DFT results

According to rev-vdW-DF2 on r²SCAN+rVV10 geometries, one He atom in amorphous SiOₓ with x = 1.5 (modelled as Si44O66) (at one cell's bottleneck, in a ring of 10 Si and 9 O atoms, centred 2.55 Å from the nearest atom of the undisturbed glass, closest contact He to O 2.58 Å) (remark: not checked against measurements; the glass is a bond-switching model) has a barrier to permeation (highest point of the easiest path through the glass, relative to the free gas) of 0.04 eV and a barrier to diffusion (highest point of the easiest path through the glass, relative to the lowest site) of 0.08 eV.